Calculated properties

Task: estimate the PBE0-D3(BJ) result for gaseous PdI2.
Answer: energy of the triplet relative to the singlet 25.2 kJ/mol

Q: What does ωB97M-V//PBE0-D3(BJ) give for gaseous TaEt3 (remark: a ground state's spin is unsure)?
A: The energy of the triplet relative to the singlet is 4.6 kJ/mol.

Task: estimate the PW6B95-D3(BJ)//ωB97X-V result for gaseous MoCp(CO)(NO).
Answer: energy of the triplet relative to the singlet 25.8 kJ/mol

Task: estimate the PBE0-D3(BJ)//ωB97X-D3(BJ) result for gaseous IrH2Cl3 (remark: a species has a lower, rearranged form; strong spin-orbit coupling is left out).
Answer: energy of the triplet relative to the singlet 16.3 kJ/mol

Task: estimate the ωB97M-V//ωB97X-D3(BJ) result for gaseous Mo(N(CH3)2)3Cl.
Answer: energy of the triplet relative to the singlet 15.7 kJ/mol

Task: estimate the PBE0-D3(BJ)//ωB97X-D3(BJ) result for gaseous NiH(CH2CHCH2).
Answer: energy of the triplet relative to the singlet 21.4 kJ/mol

Task: estimate the ωB97M-V//PBE0-D3(BJ) result for gaseous RuO2.
Answer: energy of the triplet relative to the singlet 63.1 kJ/mol

Task: estimate the PBE0-D3(BJ) result for gaseous Ni(dmae)2 (dmae: 2-dimethylaminoethoxo) (remark: a ground state's spin is unsure).
Answer: energy of the triplet relative to the singlet 6.6 kJ/mol

Task: estimate the ωB97M(2)//PBE0-D3(BJ) result for gaseous RhHBr2 (remark: a ground state's spin is unsure).
Answer: energy of the triplet relative to the singlet 6.2 kJ/mol

Q: What does PBE0-D3(BJ) give for gaseous Ru(allyl)2 (remark: a ground state's spin is unsure)?
A: The energy of the triplet relative to the singlet is 2.8 kJ/mol.

Q: What does ωB97M-V//PBE0-D3(BJ) give for gaseous Ni(dmamp)2 (dmamp: 1-dimethylamino-2-methyl-2-propoxo) (remark: a ground state's spin is unsure)?
A: The energy of the triplet relative to the singlet is 19.2 kJ/mol.

Task: estimate the ωB97M-V//PBE0-D3(BJ) result for gaseous LaCl (remark: spin-contaminated; a ground state's spin is unsure).
Answer: energy of the triplet relative to the singlet 14.1 kJ/mol

Q: What does ωB97M(2)//PBE0-D3(BJ) give for gaseous [MoMe5]2 (remark: a ground state's spin is unsure)?
A: The energy of the triplet relative to the singlet is 0.0 kJ/mol.

Q: What does r²SCAN-D4//PBE0-D3(BJ) give for gaseous Ru(nacnac)2 (nacnac: N,N'-dimethyl-2,4-pentanediiminato) (remark: a ground state's spin is unsure)?
A: The energy of the triplet relative to the singlet is 36.2 kJ/mol.

Q: What does ωB97M-V//ωB97X-D3(BJ) give for gaseous RuO2(OSi(OH)3)2?
A: The energy of the triplet relative to the singlet is 28.4 kJ/mol.

Task: estimate the ωB97M-V//PBE0-D3(BJ) result for gaseous ScCl (remark: spin-contaminated; a ground state's spin is unsure).
Answer: energy of the triplet relative to the singlet 7.0 kJ/mol

Q: What does PBE0-D3(BJ) give for gaseous YBr?
A: The energy of the triplet relative to the singlet is 33.6 kJ/mol.

Q: What does PBE0-D3(BJ)//ωB97X-D3(BJ) give for gaseous MoCpCl(CO)2?
A: The energy of the triplet relative to the singlet is 7.4 kJ/mol.

Q: What does r²SCAN-D4//ωB97X-D3(BJ) give for gaseous Mo(N(SiH3)2)(N(CH3)2)3?
A: The energy of the triplet relative to the singlet is 23.8 kJ/mol.

Task: estimate the ωB97M-V//PBE0-D3(BJ) result for gaseous [WEt5]2 (remark: spin-contaminated; a ground state's spin is unsure).
Answer: energy of the triplet relative to the singlet 6.2 kJ/mol

Task: estimate the ωB97M(2)//PBE0-D3(BJ) result for gaseous Ni(dmap)2 (dmap: 1-dimethylamino-2-propoxo) (remark: a ground state's spin is unsure).
Answer: energy of the triplet relative to the singlet 67.8 kJ/mol

Q: What does ωB97M(2)//PBE0-D3(BJ) give for gaseous HfI2?
A: The energy of the triplet relative to the singlet is 29.6 kJ/mol.

Q: What does PW6B95-D3(BJ)//ωB97X-D3(BJ) give for gaseous Ni(tmeda)(SiH3)Cl (tmeda: tetramethylethylenediamine)?
A: The energy of the triplet relative to the singlet is 8.4 kJ/mol.

Task: estimate the ωB97M-V//PBE0-D3(BJ) result for gaseous RhHI2 (remark: a ground state's spin is unsure).
Answer: energy of the triplet relative to the singlet 20.7 kJ/mol